First-principles data

According to DFT (PBEsol), AuNaO₂ (space group Cmcm, orthorhombic) has a volume of 14.9 Å³/atom.

According to TASK, the (110) BiNa₂Rb surface (space group Fm-3m, cubic) (16.9 Å thick film) has an electron affinity of 0.98 eV.

At the rVV10 level, a 2D form of BrClO₂Tl₂ (space group Pmm2, orthorhombic) (3 layers thick) shows a cleavage energy of 0.30 J/m2.

At the r2SCAN-L level, SnPb5SeTeS4 (space group Pm) shows a calculated band gap of 0.63 eV.

At the HISS level, Co₂HfP₂ (space group P-3m1, trigonal) shows a calculated band gap of 0.00 eV.

At the DFT (r2SCAN) level, Ba2ZnIn3Ga4 (space group P-4m2) shows a lattice constant a of 4.730 Å and a lattice constant c of 11.26 Å.

According to DFT (PBEsol), the (11-20) Cr₂MoN₄V surface (space group P-6m2, hexagonal) (4.1 Å thick film) (remark: doubtful) has a net moment of 0.08 μB/atom.

According to r2SCAN+rVV10, lead substituting for copper in CuO₈W₂Y (space group P2/c, monoclinic) (1/4 substitution) has a net spin moment of the cell of 1 μB and a largest spin moment on one atom of 0.147 μB.

According to hybrid DFT (HSE06), scandium substituting for iridium in rutile-type IrO₂ (1/8 substitution) (remark: doubtful: it includes the strain energy of another functional's geometry) has a substitution energy of -6.47 eV.

At the hybrid DFT (HSE06) level, niobium substituting for zirconium (8-fold site) in NSi₃Zr₅ (space group P6₃/mcm, hexagonal) (1/20 substitution) shows a substitution energy of -0.18 eV.

According to hybrid DFT (HSE06), the (010) surface of BeHgS2 (space group Pmn21) (7.6 Å film) has a calculated smallest direct gap of 2.364 eV.

According to r2SCAN+SOC, the (001) C₃Ta₂Ti₂ surface (space group C2/m, monoclinic) (10.4 Å thick film) has a surface energy of 2.38 J/m2.